Simulation summary

HfNb2TiO8 (Cmm2), +3% biaxial strain in the (010) plane
functional: GGA-PBEsol
distance from Nb to its farthest first-shell neighbor: 2.099 angstrom
strain component in the direction normal to (010): -1.179 %

orthorhombic ordered Ta0.5Nb0.5O2 (Cmmm), external pressure of 4 GPa
functional: GGA-PBE
distance from Nb to its farthest first-shell neighbor: 2.079 angstrom
(V − V_0)/V_0: -1.580 %

monoclinic ordered Ta0.5Nb0.5WO4 (Pm), uniaxial [001] strain of +2%
functional: r²SCAN
distance from Nb to its farthest first-shell neighbor: 2.078 angstrom
⟨ε_⊥⟩: -0.818 %

orthorhombic HfNb7C2N6 (Pmm2), (100)-plane biaxial strain: -2.4%
functional: r²SCAN
distance from Nb to its farthest first-shell neighbor: 2.243 angstrom
strain component in the direction normal to (100): 0.944 %

monoclinic ordered LiTa0.5Nb0.5O3 (C2), (001)-plane biaxial strain: -1.5%
functional: GGA-PBE
distance from Nb to its farthest first-shell neighbor: 2.044 angstrom
strain component in the direction normal to (001): -0.700 %

orthorhombic ordered Hf0.5Zr0.5NbO4 (Pmm2), (001)-plane biaxial strain: +1%
functional: GGA-PBEsol
distance from Nb to its farthest first-shell neighbor: 2.364 angstrom
strain component in the direction normal to (001): -0.612 %

NbW3S4Se4 (Pm), +1.5% uniaxial strain along [010]
functional: r2SCAN+D3(BJ)
distance from Nb to its farthest first-shell neighbor: 2.584 angstrom
⟨ε_⊥⟩: -0.286 %

NiNb2S5 (Cmcm)
functional: PBE+D3(BJ)
distance from Nb to its farthest first-shell neighbor: 2.746 angstrom